When a surface Ge atom (bonded to H and 3 Ge; 1.6 Å below the surface's top heavy atom; one of 4 alike) of Ge(100)-(2×1), with one OH and one H on each dimer, and every OH on the same side of the row is calculated with r2SCAN+rVV10, the bond length Ge-H is 1.54 Å, the shortest bond length Ge-Ge is 2.44 Å and the longest bond length Ge-Ge is 2.51 Å. When a two-atom system of uncharged Li and Xe in free space (most stable electronic state found within the spin-unrestricted approach) is calculated with scalar-relativistic r2SCAN, the net number of unpaired spins (0.1 Å apart) is 3, the net number of unpaired spins (0.125 Å apart) is 1, the net number of unpaired spins (0.15 Å apart) is 1, the net number of unpaired spins (0.2 Å apart) is 1, the net number of unpaired spins (0.25 Å apart) is 1 and the net number of unpaired spins (0.3 Å apart) is 1. When the dissociation of adsorbed CF3CHO into adsorbed CF3CO and H on Ir(111) is calculated with non-spin-polarized r2SCAN+rVV10//rev-vdW-DF2 in VASP (remark: the same calculation in rev-vdW-DF2 missed its lab check; these minima needn't be the lowest), the forward barrier from the local minimum just before the transition state is 0.152 eV and the reverse barrier from the local minimum just after the transition state is 0.740 eV. We ran RPBE on r2SCAN geometries on a neutral C vacancy in HfC [Fm-3m] (remark: not checked against measurements) and found that its formation energy (against diamond) is 1.12 eV. When H migration by the interstitial mechanism in Pd2Si [P-62m] (no tunneling, direction unspecified) is calculated with r2SCAN + harmonic transition-state theory (remark: not checked against measurements), the ratio of deuterium's diffusivity to hydrogen's (100 °C) is 0.51, the ratio of deuterium's diffusivity to hydrogen's (400 °C) is 0.65 and the ratio of deuterium's diffusivity to hydrogen's (800 °C) is 0.69. We ran optB88-vdW//rev-vdW-DF2 on the reaction Co(iPr-dad)2(g) + 2 SiH3N(CH3)2(g) → CoSi2(s) + 2 HN(CH3)2(g) + 10/3 CH3CCH(g) + 2 CH3CN(g) + C2H4(g) + 19/3 H2(g) + N2(g) (iPr-dad: 1,4-diisopropyl-1,4-diazabutadiene) (remark: this method missed its lab check, putting depositions too far uphill) and found that its electronic reaction energy is 9.86 eV, its reaction free energy with each gas at 1 bar (200 °C) is -0.58 eV, its reaction free energy with each gas at 1 bar (300 °C) is -2.44 eV and its reaction free energy with each gas at 1 bar (400 °C) is -4.30 eV. We ran r2SCAN+rVV10 on Zr-alloyed anatase TiO2 with 1 Zr on the Ti sublattice per 8 formula units ((101) epitaxial film at a biaxial misfit strain of +2%, P1 phase) (remark: not checked against measurements) and found that its strain energy relative to the stress-free cell is 24.3 meV per formula unit and its mean in-plane stress (positive if tensile) is 5.3 GPa. We ran RPBE at r2SCAN's lattice on C on O's site next to C on O's site in bixbyite In2O3 [Ia-3] (charge +4, C1 symmetry, local vibrational mode: the highest of 6 found about its light atoms, shared by the defect's C and C) (remark: its lab check passed, but had no case like this; further local modes may be missing) and found that its harmonic wavenumber is 1387 cm-1. When Na_Hf in t-HfO2 is calculated with DD-RSH-CAM (remark: this charge state isn't settled), the distance from the Na atom to its nearest neighbour, O (charge -1) is 2.25 Å, the displacement of the Na atom from the lattice site (charge -1) is 0.11 Å, the distance from the Na atom to its nearest neighbour, O (charge -3) is 2.31 Å and the displacement of the Na atom from the lattice site (charge -3) is 0.00 Å. When the reaction CoCp(CO)2 → Co(C5H5)(CO)* + CO (CoCp(CO)2 = dicarbonyl(cyclopentadienyl)cobalt) on amorphous Al2O3 surface bearing 7.2 OH groups per nm² (A = 1.11 nm² per cell) is calculated with r2SCAN+rVV10 (remark: one patch of a glass that a learned potential made; the slab has a lower form), the Bader charge of the reacting O atom at the transition state is -1.38 e, the Bader charge of the reacting Co atom at the transition state is 0.84 e and the Bader charge of the reacting C atom at the transition state is 0.97 e. When Sb on Si's site next to interstitial N in diamond cubic Si [Fd-3m] (charge +1, Cs symmetry) is calculated with HSE06 at r2SCAN's lattice, the mean distance from N to 3 Si neighbours (for the defect's N, 64-site cell, one k-point) is 1.738 Å. We ran HSE06 on r2SCAN geometries on an O atom (bonded to 1 In and 3 Zn; to 1 In and 2 Zn without the defect; 3.70 Å from the defect) at interstitial H (charge -1; as a hydroxyl; nearest metals Zn at 2.4 Å, Zn at 2.5 Å, In at 2.7 Å, Zn at 2.9 Å and Zn at 3.3 Å) in amorphous mixed oxide of indium, gallium and zinc in the atomic proportions 5:1:6 (remark: such values missed their lab check; a learned potential made the glass; it may ionize in a larger cell; metals trap two of the electrons, and in HSE06 such forms are almost never as stable as charge +1) and found that its quadrupole coupling C_Q of ¹⁷O is 4.06 MHz.